We ran HSE06 on the Hf-Ti-Ni-Pd compound Hf4Ti4NiPd3 (Pm) (remark: doubtful: it includes the strain energy of another functional's geometry) and found that its excess enthalpy over a mechanical mixture of Pnma HfTiNi and Pnma HfTiPd is 2.615 meV atom⁻¹.